First-principles data

Calculations on the neutral V_Cd defect (site 2 of 4) in MgCd4Hg3S8 [P3m1, #156] (relative to the pure elements, supercell of 48 atoms) with GAM (remark: doubtful: it includes the strain energy of another functional's geometry) yield a formation energy of 3.67 eV.
With vdW-DF-cx, we obtain for the (11-20) surface of KPF6 [R-3] (14.6 Å film) an ionization energy of 8.94 eV.
With SG4, we obtain for Zr3NbCu2 [P4/mmm, #123] a density of states within about 0.4 eV of the Fermi energy of 1.144 states/eV per atom.
With r2SCAN+D3(BJ)-ATM, we obtain for the (110) surface of Ta3Nb5 [P4/mmm] (9.3 Å film) a work function φ of 4.67 eV.
With GGA-PBEsol, we obtain for the neutral V_K defect (site 1 of 2) in K3TiNb2O9 [P-3m1, #164] (simulation box of 30 atoms) a density of states within about 0.4 eV of the Fermi energy of 0.455 states/eV per atom.
Calculations on a neutral Se vacancy (next to 3 Cd and 1 Zn) in Cd3Zn2SSe4 [Cm] (30-atom cell, from the pure elements) with GGA-PBEsol yield a formation energy of 2.38 eV.
With r2SCAN+SOC, we obtain for SrMg2Y [P4/mmm, #123] a density of states within about 0.4 eV of the Fermi energy of 0.872 states/eV per atom.
With LDA, we obtain for the (101) facet of rubidium calcium trichloride [P4/mbm, #127] (t_film = 8.7 Å) a calculated Eg (direct) of 4.345 eV.
With PBEsol+SOC, we obtain for a neutral Cd vacancy (site 2 of 3) in Cd6S5Se [P31m] (36-atom cell) (remark: doubtful: the moment doesn't fit the electron count, so bands are partly filled on this k-mesh) a calculated maximum gap around the Fermi energy of 0.978 eV and a calculated electronic gap between occupied and empty levels of 0.000 eV.
With MACE-MPA-0 (machine-learned potential), we obtain for the (010) facet of Nb2Co3Cu [Ama2, #40] (t_film = 8.2 Å) a surface energy σ of 2.19 J/m².
With r²SCAN, we obtain for the neutral V_Ta defect (site 3 of 4) in Ta15Ru [Pm-3m, #221] (simulation box of 32 atoms) an average outward relaxation of the first-neighbor shell around the defect of -0.131 angstrom and a maximum displacement of a host atom from its unrelaxed position of 0.133 angstrom.
Calculations on the Si_Al defect in Sc2VAlO6 [R3, #146] (on 1 of 4 sublattice sites) with r2SCAN+rVV10 yield a total magnetic moment per cell of 9 Bohr magnetons and a largest single-site spin moment (m_max) of 1.752 Bohr magnetons.